* HfZrIr6B in F-43m: LDA (remark: doubtful: it includes the strain energy of another functional's geometry) mixing enthalpy with respect to Fm$\bar{3}$m Zr$_{2}$Ir$_{6}$B and Fm$\bar{3}$m Hf$_{2}$Ir$_{6}$B 0.219 meV/atom